First-principles data

calcium niobium oxide (Ca₄Nb₂O₉) (P2₁/c), vacant O site (VO), 4e position (0.48, 0.21, 0.22), grown under conditions most conducive to this defect
functional: r2SCAN with HSE06 band edges
remark: further charges may be stable
formation energy with Fermi level in mid gap: -1.27 eV